Computed values

## GaZnBa in P-1
r2SCAN results
average Bader volume of Ba: 31.3 Å^3
average Bader volume of Zn: 26.1 Å^3
average Bader volume of Ga: 29.1 Å^3

## CsGeBr2F in Cm
r2SCAN+rVV10 results
d_NN(Ge–F): 1.81 Å
d_NN(Ge–Br): 2.63 Å
d_NN(Cs–Br): 3.68 Å